First-principles data

crystal, symmetry, case, method, remark, result
β-Ga2O3, C2/m, "N on O's site next to interstitial H, charge 0, at a 3-fold site of O, Cs symmetry, local vibrational mode: the highest of 3, mainly a stretch of N-H", r²SCAN, -, Δω_harm (H→D at the defect) -866.7 cm-1; harmonic frequency ratio r = ω(H)/ω(D) for deuterium substitution of the defect's hydrogen 1.371; change in harmonic vibrational frequency on ¹⁵N labelling of the ¹⁴N atom of the defect -6.6 cm-1
monoclinic hafnium oxide, -, "hafnium-site silicon, charge 0, C1 symmetry, local vibrational mode: the highest of 2, mainly a stretch of O-Si", r²SCAN, "its lab check passed, but had no case like this", isotopic shift Δν in the harmonic approximation (³⁰Si relative to ²⁸Si at the Si atom of the defect) -5.1 cm-1; harmonic isotopic shift on replacing ¹⁶O with ¹⁸O at a site 1.64 Å from the defect's Si -38.9 cm-1
zinc-blende GeSi, F4̄3m, "hydrogen at an interstitial site complexed with hydrogen at an interstitial site, an ordered alloy, charge 0, C2v symmetry, local vibrational mode: the 4th highest of 4, mainly a rattling of the whole H2 molecule", r²SCAN, -, isotope shift of the harmonic frequency on replacing both H atoms of the defect with D -183.5 cm-1; ratio of harmonic wavenumbers before and after replacing both H atoms in the defect with deuterium 1.384
silicon, -, "hydrogen at an interstitial site complexed with nitrogen at an interstitial site, charge 0, C1 symmetry, local vibrational mode: the 2nd highest of 4, a bend or wag of H across its bond to N", r²SCAN, the structure may be metastable in r2SCAN, change in harmonic vibrational frequency on ¹⁵N labelling of the ¹⁴N atom of the defect -4.3 cm-1
2H-tungsten diselenide, -, "selenium-site phosphorus complexed with hydrogen at an interstitial site, 2H polytype, at the measured lattice, charge 0, C3v symmetry, local vibrational mode: the highest of 4, mainly a stretch of P-H", r²SCAN, -, Δω_harm (H→D at the defect) -688.3 cm-1; harmonic frequency ratio r = ω(H)/ω(D) for deuterium substitution of the defect's hydrogen 1.392
alpha-alumina, -, "aluminum-site carbon complexed with aluminum-site germanium, charge +2, C3 symmetry, local vibrational mode: the highest of 2, 2-fold degenerate", r²SCAN, "its lab check passed, but had no case like this", harmonic vibrational frequency shift on substituting ¹³C for the defect's ¹²C -41.0 cm-1
bixbyite indium oxide, Ia3̄, "oxygen-site carbon complexed with hydrogen at an interstitial site, charge -1, C1 symmetry, local vibrational mode: the 3rd highest of 4, an asymmetric In-C-In stretch", r²SCAN, "its lab check passed, but had no case like this", harmonic vibrational frequency shift on substituting ¹³C for the defect's ¹²C -20.0 cm-1
monoclinic HZO, Pc, "hafnium-site gallium complexed with hydrogen at an interstitial site, polar orthorhombic phase, Hf and Zr in alternate (001) planes, charge 0, C1 symmetry, local vibrational mode: the highest of 2, mainly a stretch of O-H", r²SCAN, -, Δω_harm (H→D at the defect) -944.4 cm-1; harmonic frequency ratio r = ω(H)/ω(D) for deuterium substitution of the defect's hydrogen 1.375; harmonic isotopic shift on replacing ¹⁶O with ¹⁸O at a site 0.98 Å from the defect's H -10.8 cm-1
gallium arsenide, -, "arsenic-site silicon complexed with gallium-site silicon, charge 0, C3v symmetry, local vibrational mode: the 3rd highest of 4, 2-fold degenerate", r²SCAN, -, "Δω_harm (²⁸Si → ³⁰Si, both defect Si atoms) -9.4 cm-1"
4H-silicon carbide, -, "nitrogen at an interstitial site complexed with oxygen at an interstitial site, 4H polytype, charge -1, Cs symmetry, local vibrational mode: the 4th highest of 5, mostly of atoms other than the defect's N and O", r²SCAN, may lie within the host's longitudinal optical band, isotopic shift Δω in the harmonic approximation (¹³C relative to ¹²C at a site 1.42 Å from the N of the defect) -29.1 cm-1
beta-silicon nitride, P6₃/m, "silicon-site boron complexed with hydrogen at an interstitial site, charge 0, C1 symmetry, local vibrational mode: the highest of 4, mainly a stretch of N-H", r²SCAN, -, Δω_harm (H→D at the defect) -954.9 cm-1; harmonic frequency ratio r = ω(H)/ω(D) for deuterium substitution of the defect's hydrogen 1.373; harmonic wavenumber shift Δν for ¹⁵N-for-¹⁴N substitution at one nitrogen atom 1.01 Å from the defect's hydrogen -6.9 cm-1
monoclinic IGZO, P2/m, "gallium-site silicon, Ga and Zn ordered in rows, charge +1, Cs symmetry, local vibrational mode: the highest of 4, mainly a stretch of O-Si", r²SCAN, "its lab check passed, but had no case like this", isotopic shift Δν in the harmonic approximation (³⁰Si relative to ²⁸Si at the Si atom of the defect) -12.3 cm-1; harmonic isotopic shift on replacing ¹⁶O with ¹⁸O at a site 1.64 Å from the defect's Si -23.6 cm-1
m-zirconia, -, "zirconium-site scandium complexed with hydrogen at an interstitial site, charge 0, C1 symmetry, local vibrational mode: the 2nd highest of 3, a bend or wag of H across its bond to O", r²SCAN, -, harmonic isotopic shift on replacing ¹⁶O with ¹⁸O at a site 0.98 Å from the defect's H -2.5 cm-1
wurtzite ZnO, P63mc, "vacancy of Zn next to interstitial H, charge -1, Cs symmetry, local vibrational mode: the 5th highest of 5 found about its light atoms, mostly of atoms other than the defect's H, in a phonon gap", r²SCAN, "its lab check passed, but had no case like this; further local modes may be missing", Δω_harm (H→D at the defect) -5.7 cm-1; harmonic frequency ratio r = ω(H)/ω(D) for deuterium substitution of the defect's hydrogen 1.017; harmonic isotopic shift on replacing ¹⁶O with ¹⁸O at a site 0.98 Å from the defect's H -11.5 cm-1
alpha-quartz silica, P3₂21, "oxygen-site carbon complexed with oxygen-site nitrogen, charge +1, C1 symmetry, local vibrational mode: the 2nd highest of 2, in a phonon gap", r²SCAN, "its lab check passed, but had no case like this; may lie within the host's longitudinal optical band", change in harmonic vibrational frequency on ¹⁵N labelling of the ¹⁴N atom of the defect -7.3 cm-1; ²⁸Si→³⁰Si isotope shift of the harmonic frequency for one Si atom 1.94 Å from the defect's C -1.5 cm-1
hexagonal lanthanum oxide, -, "hydrogen at an interstitial site complexed with hydrogen at an interstitial site, charge +2, at a 4-fold site of O, C1 but nearly Cs symmetry, local vibrational mode: the 5th highest of 6, shared by the defect's H and H", r²SCAN, -, isotope shift of the harmonic frequency on replacing both H atoms of the defect with D -277.1 cm-1; ratio of harmonic wavenumbers before and after replacing both H atoms in the defect with deuterium 1.388
anatase titanium dioxide, I4₁/amd, "oxygen-site fluorine complexed with hydrogen at an interstitial site, charge +2, C1 but nearly Cs symmetry, local vibrational mode: the highest of 2, mainly a stretch of O-H", r²SCAN, the defect's name may not fit its relaxed structure, Δω_harm (H→D at the defect) -974.7 cm-1; harmonic frequency ratio r = ω(H)/ω(D) for deuterium substitution of the defect's hydrogen 1.375; harmonic isotopic shift on replacing ¹⁶O with ¹⁸O at a site 0.98 Å from the defect's H -11.2 cm-1
wurtzite GaN, P63mc, "Sn on Ga's site next to interstitial H, charge 0, Cs symmetry, local vibrational mode: the 3rd highest of 3", r²SCAN, -, Δω_harm (H→D at the defect) -305.2 cm-1; harmonic frequency ratio r = ω(H)/ω(D) for deuterium substitution of the defect's hydrogen 1.347
tungstenite (tungsten disulfide), P6₃/mmc, "sulfur-site carbon complexed with hydrogen at an interstitial site, 2H polytype, at the measured lattice, charge -1, C3v symmetry, local vibrational mode: the 4th highest of 4, 2-fold degenerate", r²SCAN, -, Δω_harm (H→D at the defect) -51.5 cm-1; harmonic frequency ratio r = ω(H)/ω(D) for deuterium substitution of the defect's hydrogen 1.098; harmonic vibrational frequency shift on substituting ¹³C for the defect's ¹²C -19.4 cm-1
2H-molybdenum disulfide, P6₃/mmc, "hydrogen at an interstitial site, 2H polytype, at the measured lattice, charge +1, C3v symmetry, local vibrational mode: the highest of 2, mainly a stretch of S-H", r²SCAN, -, Δω_harm (H→D at the defect) -692.0 cm-1; harmonic frequency ratio r = ω(H)/ω(D) for deuterium substitution of the defect's hydrogen 1.392; harmonic isotope shift for ³²S → ³⁴S at an S atom 1.36 Å from the defect's H -2.2 cm-1